methylated a-SiO2 (SiOCH model) with 2.8 Si-CH3 and 1.4 OH per nm², tris(dimethylamino)silane adsorbed, cell footprint 1.45 nm², gas pressure set to 10 Pa by transition-state theory on r2SCAN+rVV10 (remark: not checked against measurements; one patch of a glass that a learned potential made; the slab may have a lower form) -> log10 θeq of the intact molecule at 250 °C, neglecting reactions -6.8